First-principles data

MgHg$_2$O$_3$ (space group Cmc2$_1$) by DFT (r2SCAN) => density 8.51 g/cm³, energy above competing phases 156 meV/atom, cohesive energy 2.95 eV/atom
Sr$_2$Cu$_2$ZrS$_5$ (space group C2/m) by r2SCAN's bands fitted to HSE06's (with spin-orbit coupling) => band gap of the bands used, in HSE06 with spin-orbit coupling 0.91 eV